DFT-r2SCAN run on Zr3SnO8 (P1, #1), (1-10) surface plane, on: cation (remark: with the H2O and NH3 split) finished: adsorption energy difference (H2O minus NH3) at a metal or metalloid cation site = -0.24 eV
DFT-r2SCAN run on BaLaGaO4 (P212121), (103) surface (remark: with the H2O and NH3 split) finished: adsorption energy difference (H2O minus NH3) at a metal or metalloid cation site = -0.81 eV
DFT-r2SCAN run on Ba5SrO6 (C2/m, #12), (131) surface plane (remark: with the H2O and NH3 split) finished: adsorption energy difference (H2O minus NH3) at a metal or metalloid cation site = -0.99 eV
DFT-r2SCAN run on brownmillerite Ca2Al2O5, (211) surface plane, on: cation (remark: with the H2O and NH3 split) finished: adsorption energy difference (H2O minus NH3) at a metal or metalloid cation site = -0.98 eV